DFT results

half-Heusler CoTiAs [F-43m], pressure: 16 GPa | SCAN | mean atomic volume 13.2 Å^3/atom